First-principles data

crystal & symmetry & functional & result \\
\hline
PtZrSi & Pnma, no. 62 & GGA-PBEsol & Hill-averaged shear modulus GH 110.5 GPa; Young's modulus (Voigt–Reuss–Hill average) 280.0 GPa; Hill-averaged Poisson ratio 0.267; aggregate compressional wave velocity VP 5.664 km/s; polycrystalline shear wave velocity 3.195 km/s; Debye temperature from elastic wave velocities 419.3 K \\
Hg2Cd3SeTe4 & R3m, no. 160 & Stillinger-Weber (force field) & Hill-averaged shear modulus GH 18.99 GPa; Young's modulus (Voigt–Reuss–Hill average) 49.89 GPa; C11 72.04 GPa; C12 31.84 GPa; C13 29.44 GPa; C33 75.14 GPa \\
LuLaNSeF & C2/m, no. 12 & GGA-PBEsol & Hill-averaged shear modulus GH 30.96 GPa; Young's modulus (Voigt–Reuss–Hill average) 80.14 GPa; maximum zone-centre phonon frequency ω_max of the modelled cell 552.3 cm^-1; Hill-averaged Poisson ratio 0.294; aggregate compressional wave velocity VP 3.866 km/s; polycrystalline shear wave velocity 2.087 km/s \\
B19 RhMo & - & PET-OMAD-S (machine-learned potential) & Hill-averaged shear modulus GH 108.3 GPa; Young's modulus (Voigt–Reuss–Hill average) 283.6 GPa; Hill-averaged Poisson ratio 0.310; aggregate compressional wave velocity VP 5.822 km/s; polycrystalline shear wave velocity 3.056 km/s; Debye temperature from elastic wave velocities 419.8 K \\
Ga2InN2Sb & Cm, no. 8 & MACE-MPA-0 (machine-learned potential) & Hill-averaged shear modulus GH 17.94 GPa; Young's modulus (Voigt–Reuss–Hill average) 47.21 GPa; Hill-averaged Poisson ratio 0.316; aggregate compressional wave velocity VP 3.465 km/s; polycrystalline shear wave velocity 1.797 km/s; Debye temperature from elastic wave velocities 220.1 K \\
Mo3TaC2N2 & P3m1, no. 156 & PET-OMAD-S (machine-learned potential) & Hill-averaged shear modulus GH 211.3 GPa; Young's modulus (Voigt–Reuss–Hill average) 523.6 GPa; C11 545.2 GPa; C12 194.7 GPa; C13 208.3 GPa; C33 725.4 GPa \\
strontium selenide (SrSe) & P63/mmc, no. 194 & GGA-PBEsol & Hill-averaged shear modulus GH 26.67 GPa; Young's modulus (Voigt–Reuss–Hill average) 66.68 GPa; C11 73.80 GPa; C12 31.58 GPa; C13 22.40 GPa \\
Zn4AuPt3 & P4/mmm, no. 123 & PET-MAD-S 1.6 (machine-learned potential) & Hill-averaged shear modulus GH 50.74 GPa; Young's modulus (Voigt–Reuss–Hill average) 136.8 GPa; C11 241.4 GPa; C12 98.38 GPa; C13 129.8 GPa; C33 162.5 GPa \\